Computed values

| crystal | space group | case | theory | remark | result |
|---|---|---|---|---|---|
| BaZrP2 | R-3m | (11-20) facet, 7.8 Å thick film | vdW-DF-cx | doubtful: it includes the strain energy of another functional's geometry | surface energy per unit area 1.02 J/m^2 |
| Ti5Pd | Cmmm | W substituting for Ti (site 2 of 3), 1 in 20 | DFT-HSE06 | - | substitution energy E_sub 0.08 eV |
| Pd6AuSb2 | C2/m | neutral V_Sb defect, 36-atom simulation cell, with respect to the elemental phases | PET-OMat-S (machine-learned potential) | - | E_f 2.19 eV |
| KBiO2 | C2/c | (100) surface, 6.4 Å film | DFT-HSE06 | - | calculated minimum direct band gap 3.386 eV |
| Ru2O5 | C2/c | N_O defect (site 3 of 3), 1 out of 20 | MACE-MPA-0 (machine-learned potential) | - | substitution energy E_sub 3.00 eV |
| Nb6Mo5Pt | C2/m | neutral Mo_Nb defect (next to 6 Mo, 6 Nb and 2 Pt), supercell size: 24 atoms | DFT-HSE06 | - | near-Fermi-level density of states (DOS, window half-width ≈ 0.4 eV) 0.447 states/eV per atom |
| Si2Te | - | neutral V_Si defect (next to 4 Si) in a sheet, supercell size: 24 atoms | DFT-PBEsol | doubtful | work function 4.45 eV |
| WVS2Se2 | P1 | neutral v_V defect (next to 1 S and 5 Se), 24-atom simulation cell, with respect to the elemental phases | HSE06+D3(BJ) | doubtful: it includes the strain energy of another functional's geometry | E_f 4.73 eV |
| Zr4MoIn3 | P4/mmm | Ta_Zr defect (13-fold site), 1 out of 16 | PET-MAD-S 1.6 (machine-learned potential) | - | substitution energy E_sub 0.26 eV |
| MgCu2Zn4 | I4/mmm | - | DFT-r2SCAN | - | a-axis lattice constant 6.363 Å; cell length c 4.909 Å; crystal density 6.900 g/cm³; mean nearest-neighbour distance 2.515 Å; shortest interatomic contact 2.455 Å |
| Zr2TiSn2Se10 | P3m1 | neutral Sn-on-Zr antisite (site 1 of 2), 45-atom cell | r2SCAN+D3(BJ) | - | calculated HOMO-LUMO gap 0.136 eV |
| TaCrGe | P-62m | - | MACE-MPA-0 (machine-learned potential) | - | stiffness matrix element C44 119.4 GPa; ν (Hill average) 0.318; polycrystalline longitudinal sound velocity 5.342 km s⁻¹; S-wave velocity of the polycrystalline material 2.762 km s⁻¹; θD from elastic constants 375.4 K |
| Ca5Au2 | C2/c | (001) surface, 11.4 Å film | HSE12s | - | calculated bandgap 0.00 eV |
| Os3Pd4 | C2/m | - | DFT-HSE06 | - | near-Fermi-level density of states (DOS, window half-width ≈ 0.4 eV) 0.725 states/eV per atom |
| MoCoGa | F-43m | substitutional vanadium on the Mo site, 1 out of 8 | DFT-PBEsol | doubtful | substitution energy E_sub -0.22 eV |
| Rb2NaRhCl6 | P-3m1 | - | DFT-HSE06 | - | a-axis lattice constant 7.123 Å; cell length c 6.716 Å; crystal density 2.867 g/cm³; mean nearest-neighbour distance 2.597 Å; shortest interatomic contact 2.352 Å |
| LaIrZn | P-6m2 | - | DFT-PBEsol | - | stiffness matrix element C44 28.13 GPa |
| copper cadmium germanium selenide (Cu2CdGeSe4) | Pc | Ag_Cd defect, 1 out of 4 | SOGGA | doubtful: it includes the strain energy of another functional's geometry | substitution energy E_sub 0.90 eV |
| RbGa2F7 | Cmmm | - | SevenNet-l3i5 (machine-learned potential) | - | volume 13.2 Å³ per atom |
| Ba2CdP2 | Cmc21 | (1 0 0) facet, 8.9 Å thick film | GAM | doubtful: it includes the strain energy of another functional's geometry | surface energy per unit area 0.65 J/m^2 |
| alpha-TeO2 | P41212 | P substituting for Te, 1 in 8 | DFT-HSE06 | - | substitution energy E_sub -2.23 eV |
| HfZr2TiN4 | P-6m2 | (11-20) surface, 4.6 Å film | DFT-PBEsol | - | surface energy per unit area 2.76 J/m^2 |
| strontium disulfide (SrS2) | C2/c | - | MACE-MPA-0 (machine-learned potential) | - | E_f -1.39 eV per atom |
| Ga2SeS | - | I substituting for Se in a sheet, 1 in 8 | PET-OMat-S (machine-learned potential) | - | substitution energy E_sub 0.82 eV |
| Mg4Ag3Ga | P4/mmm | - | DFT-HSE06 | doubtful | near-Fermi-level density of states (DOS, window half-width ≈ 0.4 eV) 0.246 states/eV per atom |
| ZrTiSn | I4/mmm | - | DFT-r2SCAN | - | near-Fermi-level density of states (DOS, window half-width ≈ 0.2 eV) 0.583 states/eV per atom; near-EF spin polarization -14.66 % |
| HfZr2Tl6Ga3 | Fmmm | - | PET-MAD-S 1.6 (machine-learned potential) | - | bulk modulus 74 GPa |
| Sc8As3Se4 | C2/m | Al substituting for As (site 2 of 2), 1 in 6 | HSEsol | - | near-Fermi-level density of states (DOS, window half-width ≈ 0.4 eV) 0.370 states/eV per atom |
| ordered Ga0.6Al0.4P0.8Sb0.2 | R3m | - | MACE-MPA-0 (machine-learned potential) | - | stiffness matrix element C44 33.49 GPa; ν (Hill average) 0.297; Vickers hardness HV from an empirical formula 5.421 GPa; polycrystalline longitudinal sound velocity 5.723 km s⁻¹; S-wave velocity of the polycrystalline material 3.078 km s⁻¹; θD from elastic constants 363.5 K |
| VAu3 | P4/nmm | (0 0 1) facet, 13.3 Å thick film | DFT-PBEsol | - | near-Fermi-level density of states (DOS, window half-width ≈ 0.2 eV) 0.739 states/eV per atom |
| Ca2AgSi3 | Fmmm | - | DFT (LDA) | - | near-Fermi-level density of states (DOS, window half-width ≈ 0.4 eV) 0.241 states/eV per atom |
| Ca3CuN2O | P4/mmm | (110) surface, 9.8 Å film | HISS | - | work function 3.39 eV |